First-principles data

1. zincblende SiGe, interstitial oxygen atom adjacent to an interstitial oxygen atom, chemically ordered alloy, defect charge 0: r²SCAN (remark: such values missed their lab check; one k-point can split like atoms by about 0.3 eV; the frozen core may make Si's shifts 10 to 20% too large) initial-state chemical shift of the silicon 2p binding energy, referenced to the perfect lattice, for the atom with the higher value of 2 distinct kinds lying 4.1 Å from the centre of the defect -0.01 eV
2. diamond cubic Si [Fd-3m], substitutional carbon atom adjacent to an interstitial chlorine atom, net charge -1 e: r²SCAN (remark: such values missed their lab check; one k-point can split like atoms by about 0.3 eV; the frozen core may make Si's shifts 10 to 20% too large) initial-state Si 2p core-level shift (CLS) in binding energy vs. pristine bulk, mean over 3 atoms 4.6 Å from the defect centre -0.39 eV, initial-state Si 2p core-level shift (CLS) in binding energy vs. pristine bulk, mean over 3 atoms 6.0 Å from the defect centre -0.39 eV
3. α-quartz SiO2 [P3221], interstitial Si, charge +2: r²SCAN (remark: such values missed their lab check; the frozen core may make Si's shifts 10 to 20% too large) initial-state Si 2p BE shift vs. pristine bulk (one atom, 4.1 Å from defect center) 2.18 eV, initial-state Si 2p BE shift vs. pristine bulk (one atom, 4.6 Å from defect center) 2.17 eV, initial-state Si 2p BE shift vs. pristine bulk (one atom, 4.7 Å from defect center) 2.23 eV
4. beta-Si3N4 [P63/m], niobium incorporated on the silicon sublattice, net charge +1 e: r²SCAN (remark: such values missed their lab check; the frozen core may make Si's shifts 10 to 20% too large) Si 2p BE(defective) − BE(pristine), initial state only, 2-atom mean for the lower-valued of 2 kinds of site at 3.0 Å from the defect centre 0.49 eV, initial-state chemical shift of the silicon 2p binding energy, referenced to the perfect lattice, for the atom with the higher value of 2 distinct kinds lying 3.0 Å from the centre of the defect 0.63 eV, initial-state Si 2p core-level shift (CLS) in binding energy vs. pristine bulk, mean over 2 atoms 3.1 Å from the defect centre 0.59 eV, Si 2p binding energy shift from the defect-free crystal in the initial-state approximation, for one atom 3.2 Å from the defect centre (lower value of 2 site types at this distance) 0.46 eV, mean Si 2p BE shift vs. defect-free bulk in the initial-state approximation (2 atoms 3.2 Å from the defect centre, higher-valued of 2 groups at this distance) 0.59 eV
5. 4H-SiC, boron incorporated on the carbon sublattice adjacent to a silicon vacancy, 4H structure, charge state -3, at the silicon site coordinated by 4 C at 1.88 to 1.89 Å and the carbon site coordinated by 4 Si at 1.88 to 1.90 Å: r²SCAN (remark: such values missed their lab check; the frozen core may make Si's shifts 10 to 20% too large) initial-state Si 2p core-level shift (CLS) in binding energy vs. pristine bulk, mean over 3 atoms 2.4 Å from the defect centre -1.59 eV, Si 2p BE(defective) − BE(pristine), initial state only, 4-atom mean for the lower-valued of 2 kinds of site at 3.2 Å from the defect centre -1.52 eV, mean Si 2p BE shift vs. defect-free bulk in the initial-state approximation (2 atoms 3.2 Å from the defect centre, higher-valued of 2 groups at this distance) -1.45 eV, initial-state Si 2p core-level shift (CLS) in binding energy vs. pristine bulk, mean over 3 atoms 3.8 Å from the defect centre -1.37 eV
6. hafnon (HfSiO4), germanium incorporated on the hafnium sublattice, net charge 0 e: r²SCAN (remark: such values missed their lab check; the frozen core may make Si's shifts 10 to 20% too large) initial-state Si 2p BE shift vs. pristine bulk (one atom, 2.8 Å from defect center) 0.20 eV, initial-state Si 2p BE shift vs. pristine bulk (one atom, 3.3 Å from defect center) -0.49 eV, initial-state Si 2p core-level shift (CLS) in binding energy vs. pristine bulk, mean over 2 atoms 3.4 Å from the defect centre 0.24 eV, initial-state Si 2p BE shift vs. pristine bulk (one atom, 3.6 Å from defect center) 0.28 eV
7. sinoite (Si2N2O), oxygen-on-nitrogen antisite defect adjacent to a nitrogen vacancy, net charge -2 e: r²SCAN (remark: such values missed their lab check; the frozen core may make Si's shifts 10 to 20% too large) initial-state Si 2p BE shift vs. pristine bulk (one atom, 1.4 Å from defect center) -1.66 eV, initial-state Si 2p BE shift vs. pristine bulk (one atom, 1.9 Å from defect center) -2.23 eV, initial-state Si 2p BE shift vs. pristine bulk (one atom, 2.1 Å from defect center) -1.97 eV, initial-state Si 2p BE shift vs. pristine bulk (one atom, 3.0 Å from defect center) -2.57 eV, initial-state Si 2p BE shift vs. pristine bulk (one atom, 3.1 Å from defect center) -1.33 eV, initial-state Si 2p BE shift vs. pristine bulk (one atom, 3.5 Å from defect center) -2.04 eV